| formula | symmetry | system | theory | remark | result |
|---|---|---|---|---|---|
| alpha-quartz SiO2 | P3221 | Sn on Si's site next to interstitial O, charge +1, spin 1/2, about C1 symmetry, nucleus: O with 1 O at 1.32 Å and 1 Sn at 2.20 Å, part of the defect and with the most spin | HSE06 hybrid DFT | - | principal ¹⁷O hyperfine value (smallest in size) 51.2 MHz; principal ¹⁷O hyperfine value (middle in size) 55.1 MHz; principal ¹⁷O hyperfine value (largest in size) -250 MHz; core-polarization part of the isotropic ¹⁷O hyperfine coupling 83.9 MHz |
| amorphous InGaZnO4 of low density (5.24 g/cm³) | - | O atom (bonded to 2 In and 1 Zn; to 2 In and 2 Zn without the defect; 3.75 Å from the defect) at an O vacancy (charge +2; the missing O was bonded to 2 In and 2 Zn; nearest metals Zn at 2.3 Å, In at 2.5 Å, Zn at 3.1 Å, Ga at 3.3 Å and In at 3.3 Å) | LAK on r2SCAN geometries | such values missed their lab check; a learned potential made the glass | quadrupole coupling C_Q of ¹⁷O 5.08 MHz |